Relaxed structures from a DFT study of these cases:
- Ti on Si's site with added H near the interface of nitrided SiO2 on the polar faces of 4H-SiC
- Ti on Si's site near the interface of nitrided SiO2 on the polar faces of 4H-SiC

They can include metastable forms and reference structures, such as a clean host or a free molecule. Learned potentials proposed many of the starting structures, and made any amorphous part.

A periodic cell (C83H4N13O62Si121Ti, charge -1, net moment 2 μB), relaxed in r2SCAN:
284
Lattice="11.0972 0 0 -0.4268 11.089 0 -0.4669 -0.38 26.8402" pbc="T T T"
C 7.989 0.71 0.54
C 2.028 2.067 0.714
C 3.289 7.295 0.693
C 0.211 7.958 0.684
C 10.132 2.948 0.793
C 6.341 6.526 0.752
N 5.007 1.386 0.915
C 1.218 5.066 0.858
N 8.379 8.795 0.881
N 5.408 9.574 0.861
N 2.453 10.258 0.937
N 10.547 10.98 0.893
N 7.096 3.618 0.96
N 4.196 4.293 0.965
N 9.253 5.834 0.995
Si 9.733 1.143 1.31
Si 6.683 1.912 1.347
Si 5.03 7.862 1.283
Si 1.997 8.56 1.333
Si 10.05 9.298 1.297
Si 7.107 10.015 1.255
Si 1.58 0.332 1.364
Si 3.761 2.597 1.362
Si 0.766 3.341 1.426
Si 8.778 4.146 1.427
Si 5.844 4.786 1.433
Si 2.947 5.523 1.425
Si 8.052 7.086 1.401
Si 4.142 10.767 1.362
Si -0.155 6.259 1.463
C 1.582 0.387 3.247
C 9.688 1.144 3.209
C 6.715 1.866 3.231
C 4.997 7.782 3.194
C 1.996 8.506 3.226
C 10.131 9.249 3.207
C 7.134 10.038 3.178
C 4.147 10.743 3.245
C 3.717 2.6 3.253
C 0.748 3.343 3.288
C 8.832 4.099 3.288
C 5.859 4.84 3.294
C 2.886 5.573 3.287
C -0.116 6.298 3.307
C 7.983 7.067 3.272
Si 8.841 10.497 3.846
Si 6.284 0.151 3.875
Si 3.29 0.877 3.894
Si 0.306 1.612 3.889
Si 8.41 2.365 3.885
Si 5.434 3.1 3.892
Si 2.457 3.839 3.91
Si 10.547 4.574 3.917
Si 7.56 5.339 3.92
Si 4.586 6.072 3.906
Si 1.594 6.793 3.905
Si 9.693 7.547 3.903
Si 6.703 8.307 3.862
Si 3.715 9.015 3.864
Si 0.727 9.75 3.878
C 8.842 10.491 5.746
C 6.288 0.149 5.768
C 3.295 0.881 5.784
C 0.307 1.615 5.777
C 8.415 2.366 5.771
C 5.444 3.106 5.771
C 2.452 3.844 5.786
C 10.546 4.585 5.786
C 7.561 5.337 5.796
C 4.583 6.073 5.791
C 1.59 6.794 5.787
C 9.692 7.546 5.783
C 6.699 8.294 5.767
C 3.717 9.012 5.765
C 0.734 9.748 5.774
Si 1.589 0.38 6.426
Si 9.691 1.125 6.39
Si 6.713 1.872 6.413
Si 3.743 2.613 6.395
Si 0.732 3.354 6.395
Si 8.836 4.097 6.406
Si 5.857 4.835 6.421
Si 2.878 5.569 6.42
Si -0.125 6.315 6.412
Si 7.984 7.062 6.42
Si 4.998 7.794 6.423
Si 2.011 8.514 6.415
Si 10.121 9.265 6.408
Si 7.137 10.01 6.409
Si 4.156 10.74 6.404
C 1.597 0.38 8.326
C 9.684 1.126 8.255
C 6.709 1.876 8.3
C 3.76 2.622 8.251
C 0.723 3.367 8.254
C 8.83 4.103 8.276
C 5.855 4.836 8.306
C 2.88 5.566 8.297
C -0.131 6.324 8.287
C 7.985 7.058 8.309
C 4.997 7.788 8.313
C 2.009 8.502 8.293
C 10.122 9.263 8.286
C 7.141 10.006 8.301
C 4.167 10.737 8.282
Si -0.152 -0.102 8.936
Si 7.989 0.646 8.941
Si 4.996 1.375 8.934
Si 2.051 2.155 8.852
Si 10.1 2.851 8.867
Si 7.134 3.605 8.936
Si 1.16 5.108 8.901
Si 9.27 5.819 8.935
Si 6.278 6.559 8.949
Si 2.481 10.203 8.941
Si 4.154 4.334 8.953
Si 3.289 7.284 8.967
Si 0.299 8.042 8.953
Si 8.424 8.782 8.951
Si 5.436 9.508 8.954
C 2.105 2.332 10.634
C 10.09 2.854 10.719
C 10.816 -0.126 10.776
C 7.962 0.661 10.838
C 4.977 1.373 10.833
C 7.139 3.61 10.832
C 1.148 5.149 10.77
C 9.271 5.816 10.838
C 6.285 6.558 10.845
C 8.423 8.768 10.849
C 2.596 10.076 10.77
C 4.183 4.353 10.862
C 3.288 7.248 10.876
C 0.287 8.047 10.866
C 5.462 9.489 10.853
Si 0.738 3.372 11.171
Ti 1.654 0.435 11.252
Si 9.697 1.153 11.442
Si 6.679 1.884 11.441
Si 8.867 4.075 11.437
Si 7.989 7.057 11.446
Si 3.697 2.634 11.459
Si 5.875 4.842 11.479
Si 2.853 5.537 11.489
Si -0.123 6.315 11.488
Si 4.99 7.764 11.494
Si 2.007 8.504 11.5
Si 10.12 9.305 11.492
Si 7.145 10.009 11.459
Si 4.156 10.707 11.465
H 0.968 0.216 12.895
C 0.728 3.31 12.909
C 6.668 1.895 13.317
C 7.994 7.065 13.32
C 9.715 1.188 13.357
C 3.669 2.625 13.385
C 8.894 4.064 13.364
C 5.899 4.84 13.399
C 2.823 5.511 13.434
C -0.135 6.272 13.448
C 4.966 7.732 13.425
C 1.959 8.499 13.415
C 10.117 9.322 13.435
C 7.116 10.022 13.355
C 4.126 10.709 13.373
C 1.512 0.424 13.868
Si 8.392 2.37 13.931
Si 2.204 3.753 13.906
Si -0.382 4.413 13.901
Si 7.651 5.337 13.932
Si 6.249 0.165 13.953
Si 3.318 0.894 14.008
Si 0.309 1.9 14.035
Si 5.408 3.137 13.992
Si 9.668 7.589 13.98
Si 6.696 8.277 13.98
Si 3.679 8.984 13.958
Si 8.807 10.568 13.968
Si 4.549 5.973 14.057
Si 1.562 6.729 14.094
Si 0.704 9.7 14.217
C 0.708 3.399 15.239
H 6.71 8.271 15.463
O 3.661 0.982 15.643
O 8.381 2.209 15.579
O 7.923 5.442 15.557
O 3.487 8.903 15.593
O 8.567 10.751 15.612
N 6.312 0.414 15.703
O 4.551 5.691 15.707
N 9.507 7.744 15.706
N 5.384 3.115 15.761
N 1.62 6.737 15.893
N 0.746 9.346 15.94
Si 7.928 0.767 16.202
Si 5.073 1.474 16.296
H 0.689 3.409 16.327
Si 2.154 8.36 16.343
Si 8.964 6.294 16.452
Si 4.999 4.497 16.733
O 10.32 5.406 16.753
Si -0.627 8.707 16.772
Si 0.594 6.196 17.203
O 6.095 5.164 17.745
O 7.924 0.876 17.787
O 3.894 3.924 17.828
O 8.2 6.761 17.773
O 0.012 7.61 17.797
O 4.933 1.526 17.921
O 2.633 8.305 17.869
O 9.731 9.625 17.885
Si 6.851 6.343 18.54
O 1.154 5.596 18.634
Si 3.988 2.58 18.741
O 5.933 7.671 18.709
O 0.267 0.617 18.827
O 2.516 1.944 18.936
Si 9.991 10.447 19.242
Si 7.612 0.387 19.281
O 6.022 10.338 19.334
O 2.048 10.367 19.332
Si 2.471 8.806 19.378
Si 1.722 0.698 19.541
O 8.992 -0.23 19.815
Si 5.528 8.837 19.759
O 7.413 5.813 19.957
Si 0.672 6.344 20.032
O 3.942 8.784 20.044
O 7.383 1.731 20.148
O 10.13 6.199 20.13
O 1.432 7.8 20.127
O 4.589 2.806 20.22
O -0.395 9.792 20.585
Si 8.788 5.517 20.76
O 8.903 3.887 20.872
O 1.442 0.833 21.148
O 6.239 8.446 21.152
Si 7.891 2.708 21.346
O 1.175 5.616 21.4
Si 5.1 2.615 21.735
Si 0.209 10.672 21.831
O 6.519 3.386 21.904
O 5.416 1.073 22.151
O 8.568 6.135 22.228
O 7.608 10.416 22.173
O 8.623 1.838 22.506
Si 6.609 9.204 22.513
O 3.958 3.12 22.747
O 10.532 0.083 22.767
O 1.252 9.903 22.807
Si 8.972 0.336 23.006
Si 1.278 5.776 23
O 5.31 9.813 23.249
O 2.333 6.92 23.435
Si 5.276 0.24 23.532
Si 7.724 6.605 23.5
O 7.329 8.158 23.468
O 1.815 4.375 23.576
O 6.393 5.697 23.663
O -0.113 6.135 23.729
O 3.717 0.221 23.875
Si 3.174 3.661 24.043
Si 2.031 10.356 24.163
O 8.63 0.015 24.573
O 4.581 7.315 24.664
O 6.145 0.873 24.766
O 4.198 4.676 24.776
Si 5.29 5.862 24.823
O 8.627 6.529 24.818
Si 2.985 7.519 24.78
O 2.568 9.054 24.928
O 1.5 0.13 25.126
O 2.65 2.525 25.067
Si 10.122 6.054 25.098
O -0.053 2.16 25.202
O 8.272 2.372 25.341
Si 7.604 0.87 25.513
O 9.986 4.469 25.452
Si 1.421 1.652 25.685
Si 9.736 2.913 25.819
O 2.534 6.699 26.113
O -0.287 7.154 26.11
O 6.124 5.88 26.198
H 0.797 4.69 26.608

A periodic cell (C83H4N13O62Si121Ti, net moment 1 μB), relaxed in r2SCAN:
284
Lattice="11.0972 0 0 -0.4268 11.089 0 -0.4669 -0.38 26.8402" pbc="T T T"
C 7.984 0.706 0.54
C 2.023 2.063 0.713
C 3.284 7.293 0.692
C 0.206 7.954 0.683
C 10.126 2.944 0.793
C 6.338 6.521 0.753
N 5.002 1.382 0.918
C 1.213 5.063 0.86
N 8.372 8.791 0.883
N 5.403 9.571 0.862
N 2.447 10.255 0.938
N 10.541 10.976 0.894
N 7.091 3.613 0.965
N 4.19 4.289 0.969
N 9.248 5.83 1.002
Si 7.101 10.012 1.25
Si 9.726 1.14 1.304
Si 6.678 1.907 1.344
Si 5.025 7.858 1.278
Si 1.992 8.556 1.328
Si 10.044 9.294 1.291
Si 1.574 0.329 1.357
Si 3.755 2.593 1.357
Si 0.761 3.337 1.421
Si 8.773 4.141 1.425
Si 5.839 4.782 1.431
Si 2.942 5.52 1.423
Si 8.046 7.082 1.401
Si 4.137 10.763 1.357
Si -0.16 6.255 1.461
C 1.575 0.383 3.246
C 9.68 1.139 3.208
C 6.707 1.862 3.235
C 4.991 7.778 3.195
C 1.991 8.502 3.225
C 10.123 9.244 3.205
C 7.126 10.034 3.18
C 4.14 10.738 3.245
C 3.711 2.597 3.254
C 0.743 3.34 3.287
C 8.827 4.094 3.292
C 5.853 4.835 3.297
C 2.88 5.569 3.29
C -0.122 6.293 3.311
C 7.977 7.063 3.275
Si 8.834 10.492 3.84
Si 6.275 0.146 3.872
Si 3.285 0.874 3.885
Si 0.297 1.61 3.878
Si 8.403 2.359 3.882
Si 5.425 3.095 3.892
Si 2.451 3.835 3.907
Si 10.543 4.568 3.914
Si 7.554 5.335 3.917
Si 4.58 6.069 3.902
Si 1.589 6.791 3.903
Si 9.687 7.543 3.9
Si 6.697 8.303 3.857
Si 3.708 9.011 3.86
Si 0.719 9.743 3.868
C 8.833 10.486 5.748
C 6.276 0.144 5.775
C 3.289 0.878 5.779
C 0.297 1.613 5.769
C 8.408 2.359 5.775
C 5.433 3.101 5.779
C 2.445 3.84 5.79
C 10.543 4.577 5.792
C 7.554 5.332 5.798
C 4.577 6.069 5.791
C 1.585 6.794 5.793
C 9.685 7.541 5.786
C 6.692 8.289 5.768
C 3.709 9.009 5.769
C 0.725 9.74 5.766
Si 1.579 0.376 6.388
Si 9.684 1.118 6.381
Si 6.705 1.866 6.41
Si 3.73 2.607 6.396
Si 0.729 3.344 6.393
Si 8.829 4.091 6.4
Si 5.85 4.83 6.417
Si 2.873 5.568 6.413
Si -0.132 6.309 6.405
Si 7.976 7.057 6.415
Si 4.992 7.79 6.416
Si 2.005 8.516 6.414
Si 10.114 9.261 6.401
Si 7.127 10.004 6.404
Si 4.142 10.735 6.403
C 1.582 0.374 8.275
C 9.68 1.117 8.258
C 6.703 1.87 8.302
C 3.741 2.612 8.271
C 0.726 3.351 8.27
C 8.823 4.098 8.274
C 5.846 4.829 8.308
C 2.875 5.567 8.296
C -0.137 6.316 8.283
C 7.978 7.053 8.31
C 4.99 7.785 8.312
C 2.003 8.514 8.312
C 10.116 9.263 8.293
C 7.127 10.001 8.302
C 4.145 10.735 8.3
Si -0.134 -0.099 8.91
Si 7.982 0.637 8.932
Si 4.995 1.372 8.935
Si 2.035 2.106 8.85
Si 10.089 2.847 8.858
Si 7.128 3.6 8.933
Si 4.143 4.332 8.947
Si 1.159 5.103 8.889
Si 9.264 5.813 8.93
Si 6.271 6.554 8.946
Si 0.29 8.029 8.946
Si 8.413 8.779 8.945
Si 2.437 10.236 8.937
Si 3.286 7.285 8.961
Si 5.421 9.502 8.95
C 2.079 2.201 10.675
C 10.082 2.85 10.711
C 10.89 -0.098 10.781
C 7.972 0.644 10.835
C 4.992 1.373 10.837
C 7.135 3.603 10.831
C 1.156 5.126 10.756
C 9.267 5.808 10.835
C 6.276 6.551 10.844
C 8.416 8.777 10.844
C 2.496 10.187 10.82
C 4.156 4.338 10.862
C 3.282 7.264 10.871
C 0.278 8.017 10.855
C 5.426 9.488 10.857
Si 0.725 3.36 11.149
Si 9.688 1.161 11.436
Si 6.694 1.881 11.449
Si 8.86 4.073 11.436
Si 7.987 7.052 11.446
Si 3.717 2.613 11.471
Si 5.868 4.831 11.483
Si 2.844 5.542 11.495
Si -0.128 6.288 11.491
Si 4.985 7.754 11.501
Si 1.982 8.499 11.504
Si 10.13 9.288 11.495
Si 7.128 10.002 11.466
Si 4.155 10.731 11.481
Ti 1.571 0.439 11.57
H 0.849 9.9 12.243
C 0.742 3.293 12.881
C 9.726 1.168 13.341
C 6.683 1.884 13.321
C 7.995 7.052 13.315
C 3.686 2.598 13.396
C 8.899 4.048 13.357
C 5.902 4.829 13.398
C 2.825 5.493 13.434
C -0.131 6.246 13.447
C 4.969 7.721 13.427
C 1.974 8.461 13.412
C 10.1 9.3 13.426
C 7.111 10.009 13.357
C 4.13 10.712 13.386
C 1.581 0.422 13.754
Si 8.408 2.357 13.933
Si 2.213 3.73 13.899
Si -0.378 4.379 13.894
Si 7.658 5.325 13.934
Si 6.26 0.16 13.968
Si 0.35 1.834 13.967
Si 5.427 3.127 14.004
Si 9.67 7.571 13.981
Si 6.699 8.262 13.985
Si 3.685 8.974 13.96
Si 8.806 10.549 13.963
Si 3.337 0.884 14.095
Si 4.551 5.96 14.063
Si 1.564 6.71 14.105
Si 0.715 9.736 14.147
C 0.725 3.337 15.206
H 6.712 8.257 15.466
O 8.412 2.196 15.575
O 7.942 5.432 15.552
O 3.485 8.917 15.585
O 8.581 10.74 15.601
N 6.335 0.414 15.713
O 3.693 0.981 15.704
O 4.553 5.681 15.705
N 9.506 7.743 15.697
N 5.408 3.115 15.766
N 1.63 6.748 15.887
N 0.737 9.367 15.887
Si 7.956 0.758 16.211
Si 5.115 1.482 16.334
H 0.705 3.335 16.295
Si 2.14 8.387 16.33
Si 8.984 6.287 16.451
Si 5.014 4.5 16.744
O 10.35 5.404 16.724
Si -0.624 8.727 16.747
Si 0.607 6.21 17.204
O 6.114 5.172 17.738
O 7.947 0.877 17.791
O 3.908 3.924 17.829
O 8.23 6.744 17.776
O 0.019 7.629 17.77
O 2.615 8.34 17.853
O 9.742 9.644 17.865
O 4.981 1.547 17.952
Si 6.874 6.345 18.544
O 1.16 5.611 18.631
O 5.966 7.68 18.695
O 0.293 0.619 18.817
Si 4.011 2.592 18.763
O 2.544 1.946 18.946
Si 10.011 10.453 19.233
Si 7.632 0.39 19.291
O 6.041 10.341 19.331
Si 2.482 8.816 19.376
O 2.077 10.38 19.353
Si 1.739 0.706 19.552
O 9.015 -0.228 19.814
Si 5.549 8.838 19.75
O 7.427 5.811 19.959
Si 0.683 6.35 20.039
O 3.961 8.77 20.018
O 10.141 6.207 20.131
O 1.444 7.806 20.118
O 7.404 1.737 20.151
O 4.607 2.837 20.236
O -0.375 9.791 20.571
Si 8.802 5.52 20.766
O 8.922 3.892 20.878
O 6.25 8.444 21.146
O 1.439 0.841 21.154
Si 7.912 2.71 21.355
O 1.188 5.621 21.402
Si 5.119 2.625 21.751
Si 0.217 10.666 21.828
O 6.542 3.386 21.919
O 5.423 1.077 22.148
O 8.574 6.143 22.231
O 7.601 10.425 22.17
O 8.647 1.837 22.509
Si 6.609 9.205 22.508
O 10.534 0.058 22.766
O 3.978 3.125 22.765
O 1.263 9.899 22.801
Si 8.978 0.33 23.005
Si 1.288 5.775 23.003
O 5.303 9.809 23.237
O 2.343 6.92 23.439
Si 5.276 0.237 23.525
Si 7.725 6.612 23.5
O 7.33 8.165 23.468
O 1.824 4.374 23.576
O 6.393 5.705 23.665
O -0.105 6.132 23.731
O 3.717 0.224 23.873
Si 3.182 3.663 24.052
Si 2.034 10.356 24.159
O 8.634 0.013 24.574
O 4.586 7.319 24.688
O 6.144 0.863 24.764
O 4.199 4.681 24.791
Si 5.294 5.865 24.828
O 8.63 6.534 24.818
Si 2.988 7.522 24.785
O 2.569 9.057 24.933
O 1.501 0.13 25.123
O 2.651 2.528 25.076
Si 10.122 6.053 25.093
O -0.056 2.16 25.203
O 8.266 2.37 25.343
Si 7.602 0.866 25.506
O 9.981 4.47 25.456
Si 1.42 1.651 25.679
Si 9.732 2.912 25.814
O 2.525 6.7 26.115
O -0.288 7.149 26.114
O 6.132 5.873 26.204
H 0.792 4.69 26.61

A periodic cell (C83H4N13O62Si121Ti, charge -3, net moment 2 μB), relaxed in r2SCAN:
284
Lattice="11.0972 0 0 -0.4268 11.089 0 -0.4669 -0.38 26.8402" pbc="T T T"
C 7.986 0.702 0.536
C 2.016 2.062 0.716
C 3.284 7.294 0.701
C 0.205 7.952 0.692
C 10.12 2.95 0.795
C 6.337 6.524 0.762
N 4.995 1.391 0.905
C 1.214 5.06 0.858
N 8.368 8.795 0.886
N 5.399 9.564 0.853
N 2.448 10.254 0.934
N 10.541 10.972 0.892
N 7.084 3.612 0.96
N 4.186 4.293 0.967
N 9.248 5.832 0.993
Si 9.722 1.145 1.307
Si 5.023 7.859 1.288
Si 1.992 8.555 1.34
Si 10.041 9.293 1.303
Si 7.089 10.024 1.262
Si 1.57 0.323 1.371
Si 6.678 1.893 1.357
Si 3.752 2.594 1.362
Si 0.754 3.339 1.428
Si 8.769 4.137 1.437
Si 5.839 4.785 1.438
Si 2.939 5.524 1.433
Si 8.047 7.086 1.409
Si 4.149 10.767 1.37
Si -0.161 6.251 1.472
C 1.576 0.384 3.246
C 9.679 1.137 3.208
C 6.706 1.865 3.237
C 4.991 7.781 3.2
C 1.992 8.502 3.229
C 10.124 9.242 3.206
C 7.128 10.034 3.183
C 4.142 10.74 3.248
C 3.71 2.597 3.251
C 0.743 3.339 3.289
C 8.827 4.095 3.294
C 5.851 4.838 3.297
C 2.878 5.57 3.293
C -0.124 6.295 3.315
C 7.973 7.061 3.276
Si 8.838 10.487 3.848
Si 6.277 0.148 3.864
Si 3.286 0.873 3.888
Si 0.299 1.605 3.883
Si 8.401 2.362 3.877
Si 5.429 3.098 3.896
Si 2.453 3.834 3.913
Si 10.54 4.57 3.915
Si 7.554 5.333 3.919
Si 4.581 6.068 3.907
Si 1.587 6.792 3.904
Si 9.684 7.544 3.905
Si 6.703 8.305 3.865
Si 3.707 9.016 3.865
Si 0.721 9.745 3.874
C 8.84 10.486 5.749
C 6.285 0.143 5.768
C 3.295 0.878 5.777
C 0.304 1.612 5.768
C 8.413 2.359 5.768
C 5.438 3.1 5.778
C 2.45 3.839 5.791
C 10.548 4.575 5.79
C 7.557 5.331 5.799
C 4.581 6.069 5.794
C 1.589 6.792 5.793
C 9.689 7.539 5.786
C 6.697 8.289 5.772
C 3.715 9.008 5.769
C 0.731 9.74 5.767
Si 1.586 0.375 6.405
Si 9.69 1.121 6.385
Si 6.711 1.865 6.41
Si 3.735 2.604 6.405
Si 0.733 3.341 6.403
Si 8.834 4.089 6.402
Si 5.853 4.829 6.423
Si 2.875 5.566 6.422
Si -0.127 6.307 6.411
Si 7.981 7.056 6.421
Si 4.995 7.791 6.425
Si 2.009 8.515 6.423
Si 10.12 9.261 6.41
Si 7.134 10.006 6.41
Si 4.151 10.737 6.406
C 9.682 1.122 8.248
C 1.589 0.373 8.277
C 6.708 1.869 8.3
C 3.746 2.608 8.267
C 0.73 3.347 8.268
C 8.826 4.097 8.274
C 5.848 4.828 8.31
C 2.877 5.563 8.301
C -0.132 6.313 8.284
C 7.982 7.052 8.312
C 4.992 7.784 8.317
C 2.007 8.51 8.308
C 10.121 9.26 8.289
C 7.134 10 8.305
C 4.155 10.735 8.288
Si -0.133 -0.095 8.928
Si 7.991 0.638 8.937
Si 4.995 1.369 8.935
Si 2.041 2.101 8.889
Si 10.098 2.843 8.862
Si 7.131 3.597 8.934
Si 1.159 5.094 8.902
Si 9.268 5.812 8.933
Si 4.144 4.323 8.958
Si 6.274 6.554 8.951
Si 3.282 7.285 8.977
Si 0.294 8.031 8.955
Si 8.424 8.779 8.96
Si 5.424 9.506 8.957
Si 2.45 10.235 8.957
C 2.082 2.206 10.681
C 10.085 2.847 10.712
C 10.846 -0.11 10.753
C 7.966 0.646 10.837
C 4.989 1.368 10.836
C 7.137 3.6 10.832
C 1.152 5.121 10.767
C 9.267 5.804 10.836
C 6.279 6.548 10.847
C 2.536 10.146 10.793
C 4.166 4.333 10.87
C 3.276 7.257 10.879
C 0.276 8.008 10.852
C 8.426 8.767 10.851
C 5.439 9.486 10.863
Si 0.748 3.33 11.152
Si 9.705 1.143 11.418
Si 6.686 1.873 11.441
Si 8.868 4.066 11.43
Si 7.992 7.055 11.441
Si 3.686 2.596 11.454
Si 5.867 4.829 11.476
Si 2.846 5.538 11.487
Si -0.121 6.293 11.482
Si 4.978 7.754 11.492
Si 1.966 8.539 11.514
Si 10.172 9.32 11.507
Si 7.141 9.994 11.458
Si 4.136 10.721 11.464
Ti 1.569 0.364 11.69
H 0.745 9.857 12.238
C 0.736 3.291 12.891
C 9.73 1.165 13.341
C 6.682 1.882 13.321
C 7.992 7.044 13.318
C 3.684 2.596 13.408
C 8.9 4.049 13.356
C 5.903 4.827 13.399
C 2.828 5.487 13.435
C -0.132 6.252 13.446
C 4.973 7.719 13.426
C 1.99 8.438 13.431
C 10.067 9.288 13.443
C 7.108 10.011 13.358
C 4.116 10.712 13.394
C 1.577 0.453 13.874
Si 8.416 2.353 13.915
Si 2.21 3.732 13.898
Si -0.37 4.386 13.888
Si 7.657 5.319 13.927
Si 6.25 0.155 13.954
Si 0.357 1.838 14.003
Si 5.419 3.123 13.988
Si 4.551 5.961 14.047
Si 9.666 7.572 13.974
Si 6.7 8.261 13.974
Si 3.682 8.968 13.96
Si 8.809 10.545 13.955
Si 3.318 0.888 14.129
Si 1.571 6.708 14.091
Si 0.715 9.747 14.054
C 0.712 3.378 15.216
H 6.716 8.254 15.459
O 8.415 2.203 15.569
O 7.936 5.423 15.559
O 3.504 8.907 15.598
O 8.586 10.737 15.607
N 6.347 0.413 15.714
O 3.718 0.992 15.741
O 4.564 5.689 15.706
N 9.509 7.725 15.705
N 5.428 3.121 15.768
N 1.63 6.731 15.893
N 0.738 9.35 15.868
Si 7.966 0.762 16.189
Si 5.143 1.489 16.33
H 0.695 3.389 16.306
Si 2.131 8.387 16.297
Si 8.982 6.279 16.446
Si 5.016 4.5 16.724
Si -0.605 8.717 16.724
O 10.335 5.395 16.767
Si 0.605 6.208 17.194
O 7.963 0.887 17.779
O 3.909 3.928 17.824
O 6.101 5.164 17.754
O 8.223 6.737 17.778
O 0.016 7.622 17.781
O 2.605 8.338 17.839
O 9.753 9.631 17.861
O 5.017 1.562 17.962
Si 6.868 6.342 18.534
O 1.157 5.61 18.638
Si 4.023 2.595 18.746
O 5.96 7.68 18.692
O 0.29 0.626 18.811
O 2.556 1.942 18.934
Si 10.012 10.45 19.214
Si 7.638 0.394 19.265
O 6.045 10.344 19.318
Si 2.476 8.815 19.35
O 2.072 10.382 19.352
Si 1.74 0.709 19.534
Si 5.543 8.844 19.735
O 9.017 -0.226 19.803
O 7.412 5.821 19.963
Si 0.674 6.363 20.025
O 3.956 8.781 20.003
O 7.402 1.734 20.141
O 10.128 6.219 20.133
O 1.445 7.814 20.12
O 4.595 2.841 20.236
O -0.376 9.802 20.566
Si 8.791 5.525 20.759
O 8.914 3.893 20.861
O 1.437 0.855 21.139
O 6.24 8.456 21.136
Si 7.907 2.709 21.341
O 1.167 5.637 21.399
Si 5.112 2.626 21.745
Si 0.217 10.682 21.816
O 6.538 3.388 21.905
O 5.429 1.08 22.143
O 8.564 6.127 22.232
O 7.611 10.421 22.162
O 8.642 1.838 22.494
Si 6.611 9.208 22.5
O 10.533 0.073 22.754
O 3.976 3.122 22.764
O 1.266 9.92 22.789
Si 8.975 0.335 23.006
Si 1.27 5.785 23.001
O 5.31 9.817 23.23
O 2.315 6.935 23.438
O 7.33 8.158 23.449
Si 5.286 0.246 23.529
Si 7.72 6.603 23.504
O 1.823 4.38 23.551
O 6.386 5.7 23.663
O -0.123 6.126 23.731
O 3.724 0.235 23.859
Si 3.171 3.665 24.05
Si 2.037 10.372 24.154
O 8.629 0.008 24.565
O 4.573 7.319 24.633
O 6.159 0.869 24.756
O 4.19 4.686 24.776
Si 5.284 5.872 24.829
O 8.625 6.534 24.815
Si 2.98 7.529 24.783
O 2.579 9.07 24.909
O 1.5 0.142 25.106
O 2.634 2.532 25.061
Si 10.116 6.049 25.111
O -0.062 2.156 25.194
O 8.274 2.364 25.329
O 9.973 4.462 25.438
Si 7.613 0.862 25.529
Si 1.41 1.655 25.697
Si 9.731 2.908 25.832
O 2.531 6.713 26.11
O -0.291 7.15 26.11
O 6.113 5.898 26.197
H 0.796 4.688 26.609
